First-principles data

Q: What does B3LYP-D4/C-PCM give for the intermediate in the aqueous cleavage of the Si-H bond of SiH2(GeH3)-H (a cluster model of SiGe) by NH2O⁻ (3 further explicit waters, etchant at 1 mol/L, associative path; at this point: adduct)?
A: The Si–H_LG distance (LG: leaving group) is 1.496 angstrom, the Si–O bond distance (new bond) is 1.856 angstrom and the ∠(new ligand–central atom–leaving group) is 92 degrees.

Q: What does ωB97X-D3(BJ) give for the gas-phase insertion SiH(N(CH3)2)3 + SiCl2 → CH3N(CH3)Si(N(CH3)2)(SiHCl2)N(CH3)CH3?
A: The d(Si-H) for the reacting bond of reactant 1 is 1.49 angstrom, the Si-H Mayer BO (reacting bond, reactant 1) is 0.97 and the first reactant's Hirshfeld charge on silicon is 0.41 e.

Task: estimate the B3LYP-D4/C-PCM result for the intermediate in the aqueous cleavage of the Si-H bond of Si(SiH3)(SnH3)(OH)-H (a cluster model of SiGeSn) by HF2⁻ (3 further explicit waters, etchant at 1 mol/L, associative path; at this point: adduct).
Answer: Si–H_LG distance (LG: leaving group) 1.476 angstrom, Si–F bond distance (new bond) 1.706 angstrom and ∠(new ligand–central atom–leaving group) 98 degrees

Task: estimate the ωB97X-D3(BJ) result for the reactant complex of the gas-phase ligand exchange SiH(N(CH3)2)3 + AlCl3 → SiCl(N(CH3)2)3 + AlHCl2 (2S+1 = 1).
Answer: length of the Si–H bond that is cleaved in the reaction 1.47 angstrom, Mayer bond order for the silicon–hydrogen bond that undergoes cleavage in the reaction 1.00, length of the Al–Cl bond that is cleaved in the reaction 2.12 angstrom, Mayer bond order for the aluminum–chlorine bond that undergoes cleavage in the reaction 1.09, r(Si–Cl) for the bond made in the reaction 3.58 angstrom and Mayer bond order for the silicon–chlorine bond established in the course of the reaction 0.04

Task: estimate the B3LYP-D4/C-PCM result for the second transition state in the aqueous cleavage of the Si-H bond of SiH(OH)2-H by HF (3 further explicit waters, etchant at 1 mol/L, associative path; at this point: Si-H breaks and H transfer).
Answer: Si–H_LG distance (LG: leaving group) 1.700 angstrom and absolute value of the imaginary frequency 939 1/cm

Task: estimate the B3LYP-D4/C-PCM result for the intermediate in the aqueous cleavage of the Si-H bond of SiH(SiH3)(OH)-H (a cluster model of silicon) by water (3 further explicit waters, in pure water, associative path; at this point: adduct).
Answer: Si–H_LG distance (LG: leaving group) 1.566 angstrom

Q: What does B3LYP-D4/C-PCM give for the transition state in the aqueous oxidation of the Si-H bond of SiH(CH3)2-H (a cluster model of hydrogen-rich SiC or SiCO) by H2O2 (3 further explicit waters, etchant at 1 mol/L, one-step oxidation; at this point: Si-O forms, H-O forms, Si-H breaks and O-O breaks)?
A: The Si–H_LG distance (LG: leaving group) is 1.549 angstrom, the absolute value of the imaginary frequency is 554 1/cm, the r(Si–O, forming) is 1.938 angstrom and the entering group–reaction centre–leaving group angle is 62 degrees.

Task: estimate the ωB97X-D3(BJ) result for the reactant complex of the gas-phase ligand exchange SiHI2CH3 + Al(CH3)3 → SiI2(CH3)2 + AlH(CH3)2 (singlet).
Answer: length of the Si–H bond that is cleaved in the reaction 1.47 angstrom, Mayer bond order for the silicon–hydrogen bond that undergoes cleavage in the reaction 0.94, length of the Al–C bond that is cleaved in the reaction 1.97 angstrom, Mayer bond order for the aluminum–carbon bond that undergoes cleavage in the reaction 1.03, r(Si–C) for the bond made in the reaction 3.71 angstrom and Mayer bond order for the silicon–carbon bond established in the course of the reaction 0.00

Task: estimate the ωB97X-D3(BJ) result for the gas-phase reaction SiH3N(CH3)2 + CH3SH → SiH2(N(CH3)2)(SCH3) + H2.
Answer: d(Si-H) for the reacting bond of reactant 1 1.49 angstrom, Si-H Mayer BO (reacting bond, reactant 1) 0.95, first reactant's Hirshfeld charge on silicon 0.34 e, r(H-S) for the reacting bond of reactant 2 1.34 angstrom and H–S Mayer bond order in the second reactant (reacting bond) 0.98

Q: What does B3LYP-D4/C-PCM give for the first transition state in the aqueous cleavage of the Si-H bond of Si-H at a corner of a ten-atom cage cut from silicon and capped with H, as on a (111) face (a cluster model of silicon) by NH2O⁻ (3 further explicit waters, etchant at 1 mol/L, associative path; at this point: Si-O forms)?
A: The Si–H_LG distance (LG: leaving group) is 1.489 angstrom, the absolute value of the imaginary frequency is 85 1/cm, the r(Si–O, forming) is 2.495 angstrom and the entering group–reaction centre–leaving group angle is 75 degrees.

Task: estimate the B3LYP-D4/C-PCM result for the second transition state in the aqueous cleavage of the Si-H bond of SiH2(OH)-H by HF2⁻ (3 further explicit waters, etchant at 1 mol/L, associative path; at this point: Si-H breaks and H transfer).
Answer: Si–H_LG distance (LG: leaving group) 1.794 angstrom and absolute value of the imaginary frequency 536 1/cm

Q: What does B3LYP-D4/C-PCM give for the second transition state in the aqueous cleavage of the Si-H bond of SiH2(CH3)-H (a cluster model of hydrogen-rich SiC or SiCO) by F⁻ (3 further explicit waters, etchant at 1 mol/L, associative path; at this point: Si-H breaks and H transfer)?
A: The Si–H_LG distance (LG: leaving group) is 1.972 angstrom and the absolute value of the imaginary frequency is 692 1/cm.